First-principles data

formula & system & theory & remark & result \\
\hline
reaction Mo((CH3)3CN)2(CH3NCH2)(N(CH3)2)* → Mo((CH3)3CN)2(N(CH3)2)* + CH3NCH2* on Mo(110) & - & harmonic transition-state theory on rev-vdW-DF2 & this method missed its lab check on barriers; the barrier may be too low, as DFT didn't follow the whole path & log10 of the forward rate constant in s⁻¹ (200 °C) 7.3; log10 of the forward rate constant in s⁻¹ (300 °C) 8.2; log10 of the forward rate constant in s⁻¹ (400 °C) 8.8; log10 of the backward rate constant in s⁻¹ (300 °C, per site at unit coverages) -0.4 \\
reaction Ru(C2H5)Cp(CO)2* → Ru(cyclo[CCHCHCHCH])(C2H5)(CO)2* + H* on Ru(0001) precovered with 10.1 H per nm² & slab area 1.59 × 10⁻¹⁴ cm² per cell & harmonic transition-state theory on optB88-vdW//rev-vdW-DF2 & the same calculation in rev-vdW-DF2 missed its lab check on clean surfaces' barriers; the search may have missed a lower arrangement of the layer; may be too fast, as any rise to the separated fragments isn't counted & log10 of the forward rate constant in s⁻¹ (200 °C) 7.4; log10 of the forward rate constant in s⁻¹ (300 °C) 8.2; log10 of the forward rate constant in s⁻¹ (400 °C) 8.8; log10 of the reaction probability per collision from the gas (300 °C, if the layer doesn't block it) 0.0 \\